crystal & symmetry & system & method & remark & result \\
\hline
tetragonal Nb$_2$SiN & P4/mmm & +2.25% [110]/[001] shear strain & DFT-r2SCAN & - & electronic density of states near the Fermi level (within about 0.2 eV) 0.577 states/eV per atom; mean magnitude of the group velocity on the Fermi surface 5.801 10⁵ m/s; strain energy 1.681 meV/atom; tangential stress 1.728 GPa \\
monoclinic YScIn$_2$N$_4$ & Cm & +1.5% [001]/[010] shear strain & DFT-PBE & - & calculated band gap 1.16 eV \\
trigonal Sn$_2$GeSe$_3$ & P$\bar{3}$m1 & +3% [11$\bar{2}$0]/[0001] shear strain & DFT-PBE & - & mean nearest-neighbor separation 2.907 Å; min. Sn–1NN distance 2.970 Å; longest Sn bond length in the first coordination shell 3.050 Å \\
TmLi2In & Fm-3m & - & PBE+U & doubtful: the cell isn't fully relaxed & magnetization M 0.38 Bohr magnetons per atom \\